First-principles data

We ran DFT-PBE on the (10-10) surface of rhombohedral Nb2CN in R-3m, #166 (4.5-Å-thick slab) (remark: doubtful: it includes the strain energy of another functional's geometry) and found that its γ_surf is 2.69 J m⁻².

We ran PBE+D3 on the (001) surface of orthorhombic ZnSn2O5 in Cmcm, #63 (10.4-Å-thick slab) (remark: doubtful: it includes the strain energy of another functional's geometry) and found that its γ_surf is 1.79 J m⁻².

When the (11-20) surface of rhombohedral NiCu3 in R-3m, #166 (3.7-Å-thick slab) is calculated with DFT-PBEsol, the γ_surf is 2.11 J m⁻².

We ran DFT-PBEsol on the (11-20) surface of RuCuAl4 in R-3m (6.1 Å film) and found that its γ_surf is 1.53 J m⁻².